When nitrogen incorporated on the oxygen sublattice (N_O) (site 1 of 3) in V2O5 [Fdd2, orthorhombic] (doped with 3.33% nitrogen) is calculated with r²SCAN, the mean distance from the doped site to its 2 nearest neighbours is 1.821 Å. When NiSeS [P213, cubic] is calculated with HISS, the theoretical band gap is 0.00 eV. We ran HSEsol on Y3CuZnAg [I4/mmm, tetragonal] (remark: doubtful: the k-mesh, or the interpolation on it, may be too coarse) and found that its energy of mixing from Y3CuZn2 and Y3CuAg2 in the P4/mmm structure is 7.838 meV/atom. We ran PBEsol on a neutral hafnium self-interstitial (Hf_i) in Hf5Zn [P4/mmm, tetragonal] (supercell of 24 atoms, under zinc-rich conditions) and found that its defect formation energy is 4.11 eV. We ran r²SCAN on a Ti5WRu4(110) slab [P4/mmm, tetragonal] (8.6 Å thick film) and found that its surface energy is 2.82 J/m². When IrRh4 [R-3m, rhombohedral] is calculated with PBEsol, the theoretical band gap is 0.00 eV. When a neutral Zn-on-Ge antisite (site 3 of 3) in Ca2Zn3GaGe4 [P-4m2] (30-atom cell) is calculated with r²SCAN, the mean outward shift of the defect site's first shell of neighbours is -0.070 Å and the largest shift of a host atom is 0.110 Å. When a neutral fluorine monovacancy (V_F) (2-fold site) in CsPb2F5 [I4/mmm, tetragonal] (32-atom simulation cell) is calculated with r²SCAN+rVV10 (remark: doubtful: the result may have an error that comes from the set-up or the analysis), the largest spin moment on one atom is 0.075 μB.